Compound & Case & Functional & Remark & IR intensity per cell with the field normal to the surface [km/mol] \\
\hline
a-SiO$_2$ with 4.1 surface OH sites per nm² & band of the torsion of OH bonded to Si (one mode per cell) at the reacting site before the step O-H* + SiH3(NiPr2) → O-SiH3* + HNiPr2, 1.5 nm² per periodic cell & r²SCAN+rVV10 & not checked against measurements; one small patch, and a learned potential made the glass; less sure, as it couples to atoms that were held & 13 \\